First-principles data

Calculations on the (30-1) facet of monoclinic ordered Mg$_{0.0625}$Zn$_{1.9375}$OSe (C2) with r2SCAN meta-GGA yield a surface energy of 0.55 J/m2.

Calculations on tetragonal Hf$_{2}$Pd$_{2}$In (P4/mbm) with r2SCAN meta-GGA yield a bulk modulus of 147 GPa.